Calculated properties

- CdHgSSe (R3m): r2SCAN lattice constant a 4.273 Å, c-axis lattice parameter 20.88 Å, ρ 6.398 g/cm^3, mean distance to the closest neighbouring atom 2.582 Å, minimum interatomic distance 2.548 Å
- triclinic ScInSiGeO7 (P1): r2SCAN (remark: doubtful: it includes the strain energy of another functional's geometry) ΔEf -2.6 eV atom⁻¹